Formula  Space group  Method  Remark  Result  lab value
titania(B)  C2/m  r2SCAN  -  elastic shear modulus 67 GPa; Young's modulus E 182 GPa  TiO2 (phase not stated): shear modulus 111.5 GPa (ceramic, pore-free), Young's modulus 283 GPa (298 K, isotropic average from single-crystal elastic constants)
Re(0001)/Nb2O5(100)  -  r2SCAN+rVV10  this method failed a lab check: a work of adhesion's change between two substrates  work of interfacial separation per unit area 1.47 J m-2; work of adhesion W_ad (at most 2γ_metal) 1.47 J m-2; θ_c 123 degrees  -
Fd-3m C(110)/F-43m BN(110) interface  -  r2SCAN+rVV10  -  shortest distance across the interface 1.53 Å  -
C2/c BiVO4(010)/Fm-3m NdN(100)  -  r2SCAN+rVV10 with HSE06 band edges  4f levels left out  valence-band edge of the film above that of the substrate -2.82 eV; conduction-band edge of the film above that of the substrate -0.176 eV  -
P63mc GaN(10-10)/Pmn21 AgCd2GaS4(110)  -  r2SCAN+rVV10 with HSE06 band edges  -  valence-band edge of the film above that of the substrate -0.634 eV; conduction-band edge of the film above that of the substrate 0.340 eV  -
F-43m BeS(110) with a P6222 NbSi2(10-10) overlayer  -  r2SCAN+rVV10 with HSE06 band edges  this method failed a lab check: a barrier's change between two metals on one substrate  Schottky barrier height for electrons 1.64 eV; Schottky barrier height for holes 2.44 eV  -
Fm-3m CaS(100)/Pnma Sb2S3(101), fit 2  -  r2SCAN+rVV10 with HSE06 band edges  -  valence-band edge of the film above that of the substrate 0.347 eV; conduction-band edge of the film above that of the substrate 1.96 eV  -
B8C3Hf6Mg  P-3m1  r2SCAN+rVV10  -  heat of formation -0.84 eV per atom  -